Computed values

Ga-Zn-O in the amorphous phase (Ga:Zn at. ratio 1:2), 12 O atoms (those within 4 Å of the defect) at interstitial H (charge -1; as H on metal; nearest metals Zn at 1.6 Å, Zn at 1.7 Å, Zn at 2.0 Å, Zn at 2.7 Å and Zn at 3.4 Å) by DFT (r2SCAN) (remark: not checked against measurements; a learned potential made the glass; usually not the lowest form at this charge; without the cell's charged background, about 0.2 eV higher per unit of positive charge) => mean initial-state O 1s binding-energy shift (relative to the same atoms without the defect) -0.24 eV
ordered Hf<sub>0.5</sub>Zr<sub>0.5</sub>O<sub>2</sub> [Pc, no. 7], nitrogen substituting for oxygen neighboring fluorine substituting for oxygen, polar orthorhombic phase, Hf and Zr in alternate (001) planes, charge -1, spin 1/2, on the O site with 1 Hf and 2 Zr at a mean 2.11 Å and the O site with 2 Hf and 2 Zr at a mean 2.19 Å, about C1 symmetry, nucleus: Hf with 7 O at 2.05 to 2.26 Å, 3.24 Å from the atom with the most spin by DD-PBE0 on HSE06 geometries => net spin on the atom (in its Voronoi cell) 0.077 electrons
In-Ga-Zn oxide (amorphous, 1:1:2 metal atomic ratio), Ga atom (bonded to 4 O; 2.30 Å from the defect) at an O vacancy with one H 3.7 Å away (charge -1; as H on metal; the missing O was bonded to 2 Ga and 1 Zn; the metals nearest to the vacant site are Zn at 1.4 Å, In at 1.9 Å, Zn at 2.3 Å, Ga at 3.0 Å and Zn at 3.3 Å) by HSE06 on r²SCAN geometries (remark: such values missed their lab check; a learned potential made the glass; metals trap two of the electrons, and in HSE06 such forms are almost never as stable as charge +1) => quadrupole coupling C_Q of ⁷¹Ga 22.7 MHz
the reaction Al(C2H5)Br2* → Al(C2H5)Br* + Br* on Al-terminated D023-ZrAl3(110) by harmonic transition-state theory on RPBE//rev-vdW-DF2 => log10 of the forward rate constant in s⁻¹ (200 °C) 12.3, log10 of the forward rate constant in s⁻¹ (300 °C) 12.3, log10 of the forward rate constant in s⁻¹ (400 °C) 12.4, log10 of the backward rate constant in s⁻¹ (300 °C, per site at unit coverages) 9.9, log10 of the reaction probability per collision from the gas (300 °C) 0.0
c-indium sesquioxide, zinc substituting for indium neighboring fluorine substituting for oxygen, most stable configuration of each charge state by DFT (r2SCAN) (remark: the supercell may bias an open shell's anisotropy; not checked against measurements) => slope of the formation energy with tensile biaxial strain in the (001) plane (charge +1, Fermi level at the valence band top, minimum over orientations) 21 meV/%, slope of the formation energy with tensile biaxial strain in the (001) plane (charge +1, Fermi level at the valence band top, maximum over orientations) 46 meV/%, slope of the formation energy with tensile strain under uniaxial stress along [110] (charge +1, Fermi level at the valence band top, minimum over orientations) -23 meV/%, slope of the formation energy with tensile strain under uniaxial stress along [110] (charge +1, Fermi level at the valence band top, maximum over orientations) 51 meV/%
hafnium orthosilicate [I4<sub>1</sub>/amd, no. 141], antimony substituting for hafnium, charge 0, spin 1/2, about D2d symmetry, nucleus: O with 1 Si at 1.62 Å, 1 Hf at 2.11 Å and 1 Sb at 2.31 Å, 2.31 Å from the atom with the most spin, mean of 4 alike by hybrid DFT (HSE06) (remark: this charge is never the stable one) => isotropic ¹⁷O hyperfine coupling a -21.8 MHz, axial ¹⁷O hyperfine coupling b (A∥ = a + 2b) -9.02 MHz, quadrupole coupling eQVzz/h of ¹⁷O 3.29 MHz, field-gradient asymmetry η 0.65, net spin on the atom (in its Voronoi cell) 0.054 electrons, net s spin on the atom (in its PAW sphere) 0.003 electrons
CF<sub>3</sub>C(O)CC(CF)O* → CC(O)CC(CF<sub>3</sub>)O* + F* on Al/Cu-terminated θ-CuAl<sub>2</sub>(101) by rev-vdW-DF2 => C-F distance in the transition state (breaking bond) 1.76 Å, magnitude of the transition state's imaginary frequency (rigid slab) 264 cm-1, net Bader charge on the adsorbate in the transition state -3.32 e, zero-point correction to the forward barrier -0.06 eV
model 3 of the SiO<sub>2</sub>/Si(001) interface, Si atom (bonded to 3 O at 1.61 to 1.65 Å and 1 Si at 2.53 Å; 1.3 Å from the defect's centre; 5.6 Å into the amorphous SiO2 from the other interface) at an O vacancy (charge 0; 5.6 Å into the amorphous SiO2 from the interface) in a stack by r²SCAN ΔSCF on HSE06 geometries (remark: atoms' shifts narrowly missed their lab check; one small model of the interface; the frozen core made Si's shifts 12% too large in test molecules; includes this model's interface dipole) => core-level Si 2p binding-energy shift (relative to the mean line inside the Si without the defect) 3.76 eV
dissociation of adsorbed H<sub>2</sub>O<sub>2</sub> into adsorbed OOH and H on Mo(110) at an EtCp precoverage of 2.3 nm⁻², cell cross-section 1.75 nm^2 by rev-vdW-DF2 (remark: this method missed its lab check on clean surfaces' barriers; only an estimate, as no saddle converged; the clean surface's cell may differ in width; the clean surface's value is doubtful; the top lies below the separated reactants or products) => energy of the transition state less that on the clean surface, both relative to the gas 0.22 eV
polar orthorhombic (Pca21) Hf0.5Zr0.5O2 with Al on 6.25% of the cation sites and H on 3.12% of the anion sites, stress-free, one quasi-random Hf15Zr15Al2O62H2 cell by DFT (r2SCAN) (remark: not checked against measurements) => mean optical permittivity 4.81
baddeleyite (zirconium oxide), interstitial fluorine neighboring titanium substituting for zirconium, charge -2, spin 1/2, about C1 symmetry, nucleus: O with 1 Ti at 2.00 Å and 2 Zr at 2.03 to 2.04 Å, 2.0 Å from the atom with the most spin by hybrid DFT (HSE06) => net p spin on the atom (in its PAW sphere) -0.001 electrons
splitting of surface-bound SiH<sub>3</sub>Cl into surface-bound SiH<sub>3</sub> and Cl on the Ni/Si-terminated (111) face of NiSi already carrying 2.6 PF<sub>3</sub> adsorbates per square nanometer, cell cross-section 1.16 nm^2 by optB88-vdW//rev-vdW-DF2 (remark: the same calculation in rev-vdW-DF2 missed its lab check on clean surfaces' barriers; any barrier to entering the layer is left out) => energy of the transition state relative to the gas-phase reactant 0.16 eV
the aqueous equilibrium [WO3(C2H4NO2)(OH)]²⁻ + C2H5NO2 ⇌ [WO3(C2H4NO2)2]²⁻ + H2O, ligand, in any protonation state: glycinate by r²SCAN-D4/SMD//B3LYP-D4 with 12 explicit outer waters (remark: not checked against measurements, and ωB97M-V/SMD's mean absolute error on binding constants is 2.5 log units) => log10 of the equilibrium constant at 25 °C -2.4
[CuI<sub>2</sub>(H<sub>2</sub>O)<sub>3</sub>] in aqueous solution, doublet, square-pyramidal by B3LYP-D4/C-PCM with no outer waters => O-H bond length of the most positive H 0.972 Å, zero-point energy 194.3 kJ/mol, coordination number of Cu 5
fully OH-passivated Si(111) (one group on each first-layer atom), band of the symmetric Si-O stretch of O bonded to two Si (mixed with the symmetric Si-C stretch of CH3 bonded to Si; one mode per cell) at the reacting site after the step O-H* + SiMe3(NMe2) → O-SiMe3* + HNMe2, supercell cross-section 1.2 nm² by DFT (PBEsol) (remark: not checked against measurements; an idealized termination; the product may have lower forms; rough, from few k-points) => infrared intensity (per cell, summed over both in-plane directions) 1.0 km/mol
bare Pd(100), recoil ejection of Pd from the surface, kick along the outward normal to the Pd atom, which has 8 Pd-Pd bonds to the surface and is outermost, 1.21 nm² cell at 0 K by DFT (r2SCAN) => mean length of its Pd-Pd bonds to the surface (before the kick) 2.75 Å, Bader charge of the kicked Pd (before the kick) -0.03 e, mean Bader charge of the Pd bonded to it (before the kick) 0.00 e
NbN [P-6m2], Hf on Nb's site by optB86b-vdW on r²SCAN geometries (remark: not checked against measurements) => solution energy (against bulk Hf and bulk Nb) -0.39 eV
polar orthorhombic (Pca21) Hf<sub>0.5</sub>Zr<sub>0.5</sub>O<sub>2</sub> with Sn on 6.25% of the cation sites, uniform cation-plane-crossing switching path through Pbcm (oxygen crosses), (001) film, ε<sub>biax</sub> = +2%, one quasirandom Hf<sub>15</sub>Zr<sub>15</sub>Sn<sub>2</sub>O<sub>64</sub> cell by HSE06 on r²SCAN+rVV10 geometries => computed band gap (at the transition state) 5.03 eV
bare TiN(100), C atom (in C3H8N; bonded to 2 H, N and C) of the adsorbed product of the step Zr(NEtMe)4 → Zr(NEtMe)3* + NEtMe*, coverage 0.86 per nm² by PBEsol ΔSCF on r²SCAN+rVV10 geometries (remark: its lab check passed, but had no case like this; the product may have lower forms; the hole is probably overscreened in this small cell) => core-level C 1s binding energy (from the Fermi level, calibrated to one measured line) 286.26 eV
In-Ga-Zn oxide (amorphous, 10:1:1 metal atomic ratio), In atom (bonded to 6 O; to 7 O without the defect; 2.39 Å from the defect) at an O vacancy (charge +2; the missing O was bonded to 2 In and 1 Ga; nearest metals Ga at 2.1 Å, In at 2.4 Å, In at 2.4 Å, Zn at 2.9 Å and In at 3.5 Å) by HSE06 on r²SCAN geometries (remark: such values missed their lab check, which had only other elements; a learned potential made the glass; the sign means little, as η is near 1) => quadrupole coupling C_Q of ¹¹⁵In -219 MHz
hydrogenated amorphous silicon, with 10% H (modelled as H12Si108), one Kr atom, at one cell's lowest site, centred 2.32 Å from the nearest atom of the undisturbed glass, closest contact Kr to H 2.53 Å by r²SCAN on r²SCAN+rVV10 geometries (remark: not checked against measurements; a learned potential made the glass) => solution energy (from the free gas, negative if bound) 0.47 eV
elementary step *Al(CH<sub>3</sub>CH(CH<sub>2</sub>)CH<sub>3</sub>)2Cl → *Al(CH<sub>3</sub>CH(CH<sub>2</sub>)CH<sub>3</sub>)Cl + *CH<sub>3</sub>CH(CH<sub>2</sub>)CH<sub>3</sub> over the Al-terminated Ni<sub>2</sub>Al<sub>3</sub> (10-11) facet by r²SCAN+rVV10//rev-vdW-DF2 (remark: this method puts whole depositions too far uphill) => reaction energy (each species adsorbed separately) -0.41 eV
In-Zn-O in the amorphous phase (In:Zn at. ratio 1:3), Zn atom (bonded to 4 O at 1.94 to 2.04 Å), non-defective cell, melt-quench realization 7 by DFT (r2SCAN) (remark: such values missed their lab check; a learned potential made the glass) => quadrupole coupling C_Q of ⁶⁷Zn 17.8 MHz, field-gradient asymmetry η 0.54
4H-carborundum [P6<sub>3</sub>mc, no. 186], vanadium substituting for silicon neighboring chlorine substituting for carbon, 4H polytype, charge +3, spin 1/2, on the quasi-cubic site of C and the quasi-cubic site of Si, about Cs symmetry, nucleus: C with 4 Si at 1.85 to 1.89 Å, 3.96 Å from the atom with the most spin, mean of 2 alike by PBEsol on HSE06 geometries => isotropic ¹³C hyperfine coupling a 10.9 MHz, axial ¹³C hyperfine coupling b (A∥ = a + 2b) 1.28 MHz, net spin on the atom (in its Voronoi cell) 0.012 electrons